Computed values

According to r2SCAN meta-GGA, BaGaF5 (space group No. 15) has a F 2p electron count per atom (filled states) of 5.7 and a centre of gravity of the occupied F 2p states with respect to the top of the valence band of -1.20 eV.

At the r²SCAN+rVV10 level, V3Te4Se2 (space group C2/m) shows a V 3d electron count per atom (filled states) of 3.9, a centroid of the occupied V 3d PDOS (E_F = 0) of -1.78 eV, a Te 5s electron count per atom (filled states) of 1.9, a centroid of the occupied Te 5s PDOS (E_F = 0) of -11.22 eV, a Te 5p electron count per atom (filled states) of 4.3 and a centroid of the occupied Te 5p PDOS (E_F = 0) of -2.87 eV.

At the r2SCAN meta-GGA level, Ho2(CO3)3 (space group No. 199) shows a Ho 5d electron count per atom (filled states) of 1.1, a centre of gravity of the occupied Ho 5d states with respect to the top of the valence band of -3.03 eV, a C 2p electron count per atom (filled states) of 1.4, a centre of gravity of the occupied C 2p states with respect to the top of the valence band of -5.24 eV, an O 2p electron count per atom (filled states) of 4.7 and a centre of gravity of the occupied O 2p states with respect to the top of the valence band of -2.52 eV.

At the r2SCAN meta-GGA level, Y2MnGe3 (space group Pmm2) shows a Ge 4p electron count per atom (filled states) of 3.0 and a centroid of the occupied Ge 4p PDOS (E_F = 0) of -3.45 eV.

According to r²SCAN+rVV10, La4BiSbN (space group No. 63) has a La 5d electron count per atom (filled states) of 1.9, a centroid of the occupied La 5d PDOS (E_F = 0) of -2.21 eV, a La 4f electron count per atom (filled states) of 0.2, a centroid of the occupied La 4f PDOS (E_F = 0) of -2.11 eV, a Bi 6s electron count per atom (filled states) of 1.6 and a centroid of the occupied Bi 6s PDOS (E_F = 0) of -10.95 eV.

At the r2SCAN meta-GGA level, ErMn6Sn6 (space group No. 191) shows a Sn 5p electron count per atom (filled states) of 3.0 and a centroid of the occupied Sn 5p PDOS (E_F = 0) of -3.27 eV.

At the r2SCAN meta-GGA level, Y2AuZn16 (space group No. 160) shows an Y 4d electron count per atom (filled states) of 3.0, a centroid of the occupied Y 4d PDOS (E_F = 0) of -2.13 eV, an Au 5d electron count per atom (filled states) of 9.7, a centroid of the occupied Au 5d PDOS (E_F = 0) of -5.13 eV, a Zn 3d electron count per atom (filled states) of 10 and a centroid of the occupied Zn 3d PDOS (E_F = 0) of -7.76 eV.

At the r2SCAN meta-GGA level, Sr2SnIrO6 (space group P21/c) shows an O 2p electron count per atom (filled states) of 5.1 and a centre of gravity of the occupied O 2p states with respect to the top of the valence band of -3.72 eV.

According to r2SCAN meta-GGA, BiTaO4 (space group No. 15) has a Bi 6s electron count per atom (filled states) of 1.8, a centre of gravity of the occupied Bi 6s states with respect to the top of the valence band of -8.17 eV, a Bi 6p electron count per atom (filled states) of 1.1, a centre of gravity of the occupied Bi 6p states with respect to the top of the valence band of -4.00 eV, a Ta 5d electron count per atom (filled states) of 2.3 and a centre of gravity of the occupied Ta 5d states with respect to the top of the valence band of -4.03 eV.

At the r2SCAN meta-GGA level, cubic Laves phase ZrW2 shows a Zr 4d electron count per atom (filled states) of 3.0, a centroid of the occupied Zr 4d PDOS (E_F = 0) of -1.70 eV, a W 5d electron count per atom (filled states) of 5.0 and a centroid of the occupied W 5d PDOS (E_F = 0) of -2.30 eV.

At the r²SCAN+rVV10 level, Rb5AtCl4 (space group No. 12) shows a Rb 4p electron count per atom (filled states) of 6.0, a centre of gravity of the occupied Rb 4p states with respect to the top of the valence band of -9.75 eV, an At 6p electron count per atom (filled states) of 5.7, a centre of gravity of the occupied At 6p states with respect to the top of the valence band of -0.57 eV, a Cl 3p electron count per atom (filled states) of 5.8 and a centre of gravity of the occupied Cl 3p states with respect to the top of the valence band of -1.80 eV.

At the r²SCAN+U+rVV10 level, V3As2O9 (space group No. 100) shows an O 2p electron count per atom (filled states) of 4.9 and a centre of gravity of the occupied O 2p states with respect to the top of the valence band of -3.97 eV.